| Formula | Symmetry | Functional | Remark | ΔH_mix relative to V3MoO6 (R3) and Ta3MoO6 (R3) [meV per atom] |
|---|---|---|---|---|
| TaV2MoO6 | R3 | DFT-r2SCAN | doubtful: the cell and its end members may not have kept one structure | 8.462 |